compound, symmetry, system, method, energy of cleavage [J m⁻²]
tetragonal PbO, -, "2D sheet, 3-layer", rev-vdW-DF2, 0.29
SnBiSbTe4, R3m, "2D sheet, 2-layer", DFT (LDA), 0.30